Calculated properties

We ran HSE06 on a nanosheet of MgTeMoO₆ and found that its conduction band minimum below the vacuum level is 4.47 eV.
We ran LAK on the (001) surface of RuSeTe (P213) (6.2 Å film) and found that its conduction band minimum below the vacuum level is 3.99 eV.
We ran HSEsol+SOC on CsPbTlBr₆(112̄0) (P312) (3.8 Å thick film) and found that its conduction band minimum below the vacuum level is 4.18 eV.
We ran r2SCAN+D3(BJ) on a nanosheet of USb₂O₆ (C2/m) (2-layer) and found that its conduction band minimum below the vacuum level is 4.32 eV.
When NaLi₂LaP₂(112̄0) (P3̄m1) (10.7 Å thick film) is calculated with PBEsol, the conduction band minimum below the vacuum level is 2.82 eV.
When the (100) surface of Pb4CdS3Se2 (I4mm) (8.4 Å film) is calculated with LDA, the conduction band minimum below the vacuum level is 3.81 eV.
We ran LDA on a sheet of Ge2Si10H3 (with Br for the outermost H) and found that its conduction band minimum below the vacuum level is 4.93 eV.
When CaAg₂SiSe₄(1 0 0) (I222) (10.6 Å thick film) is calculated with r2SCAN, the conduction band minimum below the vacuum level is 4.44 eV.
We ran HSE06 on the (010) surface of Sc2InAl2N5 (Imm2) (8.8 Å film) and found that its conduction band minimum below the vacuum level is 1.93 eV.
We ran LDA on a nanosheet of In₄Al₃GaS₆Se₂ (remark: doubtful) and found that its conduction band minimum below the vacuum level is 4.58 eV.
We ran PBEsol on MgBeSe₂(1 1 0) (I4̄2d) (8.0 Å thick film) and found that its conduction band minimum below the vacuum level is 3.12 eV.
When a nanosheet of PtTe₂ (C2/m) (1 monolayer) is calculated with LDA, the conduction band minimum below the vacuum level is 4.37 eV.
We ran r2SCAN+D3(BJ)-ATM on a sheet of Ca2HgBr6 (C2/m) (2 layers) and found that its conduction band minimum below the vacuum level is 4.85 eV.
When Cs₂NiH₄(1 0 0) (I4/mmm) (6.1 Å thick film) is calculated with r2SCAN, the conduction band minimum below the vacuum level is 1.07 eV.
When MgNiO₃(0001) (R3̄) (9.0 Å thick film) is calculated with rVV10, the conduction band minimum below the vacuum level is 6.21 eV.
We ran r2SCAN on a lead atom occupying a bismuth lattice site in a sheet of NiBi₂F₈ (substituted fraction x = 1/6) (remark: not the ground state) and found that its conduction band minimum below the vacuum level is 7.48 eV.